Simulation summary

rev-vdW-DF2 predicts that a (11-20)-oriented Ge3 Se1 Sn2 Te4 surface (R3m) (6.4 Å thick layer) (remark: doubtful: it includes the strain energy of another functional's geometry) has a surface energy of 0.50 J/m².
HSE gives a (11-20)-oriented Al4 As1 P1 Sb2 surface (P3m1) (8.3 Å thick layer) a surface energy of 0.54 J/m².
r2SCAN+SOC gives a (110)-oriented Ti1 W3 surface (Fm-3m) (6.7 Å thick layer) (remark: doubtful: it includes the strain energy of another functional's geometry) a surface energy of 3.14 J/m².
r²SCAN gives a (11-20)-oriented Au2 Bi1 Cu2 Sn3 surface (P3m1) (4.3 Å thick layer) a surface energy of 0.62 J/m².
GGA-PBEsol gives a (100)-oriented Ag1 I2 Rb1 surface (I-4m2) (4.5 Å thick layer) a surface energy of 0.15 J/m².
PET-MAD-S 1.6 (machine-learned potential) gives a (110)-oriented CuAu-type LiBi surface (11.8 Å thick layer) a surface energy of 0.36 J/m².
MACE-MPA-0 (machine-learned potential) gives the (10-10) surface of Mo3Co3Al2 (R32) (10.0 Å film) a surface energy of 2.19 J/m².
GGA-PBEsol predicts that the (11-20) surface of Ta2WMoC4 (P3m1) (4.4 Å film) has a surface energy of 3.45 J/m².
DFT-LDA gives the (010) surface of Zr2TiIr2In3 (Amm2) (19.3 Å film) (remark: doubtful: it includes the strain energy of another functional's geometry) a surface energy of 2.17 J/m².
r²SCAN gives a (10-10)-oriented Ag2 Ir1 Y3 surface (P-3m1) (4.3 Å thick layer) a surface energy of 1.23 J/m².
SevenNet-l3i5 (machine-learned potential) predicts that the (10-10) surface of Sc2Zn2O5 (P-3m1) (11.0 Å film) has a surface energy of 1.12 J/m².
GGA-PBEsol gives a (11-20)-oriented Ga2 Mn1 Rh3 surface (P-3m1) (6.3 Å thick layer) a surface energy of 1.96 J/m².